DFT results

## BaIrSi (No. 64)
DFT (r2SCAN) results
imaginary dielectric function ε<sub>2</sub> (interband only) at 3 eV: 7.1
imaginary dielectric function ε<sub>2</sub> (interband only) at 5 eV: 6.4

## BaAu<sub>2</sub>Bi<sub>2</sub> (No. 139)
r2SCAN+rVV10 results
Ba 5d projected DOS at the Fermi level (states/eV per Ba atom): 0.37
Au 5d projected DOS at the Fermi level (states/eV per Au atom): 0.12
Bi 6s projected DOS at the Fermi level (states/eV per Bi atom): 0.047
Bi 6p projected DOS at the Fermi level (states/eV per Bi atom): 0.72

## La<sub>2</sub>Pd<sub>3</sub>ZnGe<sub>4</sub> (No. 115)
DFT (r2SCAN) results
DOS(E<sub>F</sub>): 0.36 per eV per atom

## RhPt<sub>2</sub>B (No. 8)
DFT (r2SCAN) results
first-neighbor distance r(Rh–B): 2.10 Å
first-neighbor distance r(Pt–B): 2.16 Å

## MgRh<sub>4</sub>Zn<sub>2</sub>In (No. 123)
DFT (r2SCAN) results
spectral width of the indefinite-permittivity range: 0.00 eV
mean imaginary part of the interband dielectric function from 800 to 2500 nm: 16

## Ni<sub>3</sub>As<sub>2</sub>Se<sub>2</sub> (No. 12)
DFT (r2SCAN) results
unscreened intraband plasma energy: 4.29 eV
smallest eigenvalue of the unscreened plasma frequency tensor: 3.26 eV
ħω of the lowest plasmon: 20.53 eV
plasmonic figure of merit −ε′/ε″ at 633 nm: 0.37
fraction of incident sunlight absorbed by an opaque specimen: 36 %
daylight transmittance of a 10 nm film: 24 %

## Ba<sub>2</sub>Pd<sub>4</sub>BiAs<sub>3</sub> (No. 115)
DFT (r2SCAN) results
average Bader volume of Ba: 24.9 Å^3
average Bader volume of Pd: 20.6 Å^3
average Bader volume of Bi: 24.9 Å^3
average Bader volume of As: 22.1 Å^3

## Pd<sub>7</sub>Cu<sub>2</sub> (No. 162)
DFT (r2SCAN) results
optical absorption per unit volume of a small spherical particle in water between 400 and 700 nm: 17 μm²/μm³
optical absorption per unit volume of a small spherical particle in water between 700 and 1350 nm: 3.3 μm²/μm³

## ScZr<sub>3</sub>Pd<sub>4</sub> (No. 139)
DFT (r2SCAN) results
formation energy from the elements: -0.7 eV/atom

## Na2CrO4 (Cmcm)
DFT (r2SCAN) results
B/G: 2.03
P-wave velocity V<sub>P</sub>: 5.12 km s⁻¹
shear sound velocity: 2.79 km s⁻¹
Debye sound velocity v<sub>D</sub>: 3.11 km s⁻¹
θ<sub>Debye</sub>: 389 K
κ<sub>min</sub>: 1.0 W/(m·K)

## ZrRuIrIn (F-43m)
DFT (r2SCAN) results
N(E<sub>F</sub>) including spin-orbit coupling: 0.08 per eV per atom

## KSn2P2 (R-3m)
r2SCAN+rVV10 results
mean atomic volume: 26 Å³ per atom